First-principles data

r2SCAN+rVV10 gives WC-type molybdenum phosphide (101̄1) on top of β-MoTe₂ (001) a W_sep of 1.20 J m⁻², a shortest film–substrate distance of 2.64 Å and an interfacial contact potential of -0.52 eV. r2SCAN+rVV10 predicts that hexagonal tungsten disulfide (0001) on top of cubic gallium arsenide (110) has a W_sep of 0.25 J m⁻², a shortest film–substrate distance of 3.43 Å and an interfacial dipole shift of 0.06 eV. r2SCAN+rVV10 predicts that tetragonal tin (110) on top of tetragonal lead titanate (100) (remark: this method failed a lab check: work of separation) has a W_sep of 0.59 J m⁻². r2SCAN+rVV10 predicts that titanium dioxide (112) (I4₁/amd) on top of scheelite calcium tungstate (001) has a W_sep of 1.60 J m⁻², a shortest film–substrate distance of 2.15 Å and an interfacial dipole shift of 0.97 eV. r2SCAN+rVV10 gives monoclinic molybdenum dioxide (010) on top of cubic indium antimonide (100) (remark: this method failed a lab check: work of separation) a W_sep of 0.56 J m⁻². r2SCAN+rVV10 predicts that orthorhombic silicon disulfide (100) on top of trigonal BaMg₂Bi₂ (0001) has a W_sep of 0.16 J m⁻², a shortest film–substrate distance of 2.68 Å and an interfacial dipole shift of -0.37 eV. r2SCAN+rVV10 predicts that Fm-3m ThN(111) on R-3m YOF(0001) (remark: this method failed a lab check: work of separation) has a W_sep of 1.45 J m⁻². r2SCAN+rVV10 predicts that Fm-3m K2O(111) on Cmc21 Ag5SbS4(010) has a W_sep of 0.36 J m⁻², a shortest film–substrate distance of 3.11 Å and an interfacial dipole shift of -2.84 eV. r2SCAN+rVV10 gives CsCl-type SmRh (110) on top of cubic aluminum arsenide (110) (remark: this method failed a lab check: work of separation) a W_sep of 1.88 J m⁻². r2SCAN+rVV10 gives Pm-3m YPt3(110) on P63/mmc TiSe(10-10) a W_sep of 2.64 J m⁻², a shortest film–substrate distance of 2.39 Å and an interfacial contact potential of 1.01 eV. r2SCAN+rVV10 gives FeB-type zirconium monogermanide (001) on top of D03 triiron aluminide (111) a W_sep of 3.65 J m⁻², a shortest film–substrate distance of 2.43 Å and an interfacial contact potential of 0.14 eV. r2SCAN+rVV10 gives orthorhombic Ag₃Sn (001) on top of tetragonal yttrium disilicide (103) a W_sep of 1.34 J m⁻², a shortest film–substrate distance of 2.42 Å and an interfacial contact potential of 0.09 eV.